formula; symmetry; case; theory; DOS within ~0.4 eV of EF [states/eV per atom]
orthorhombic HfTi₂B₄; Immm, #71; -; MS0; 0.329
tetragonal zirconium monosulfide (ZrS); P4/nmm, #129; Mg dopant on a Zr site, substitution level 1/16; r2SCAN+SOC; 0.513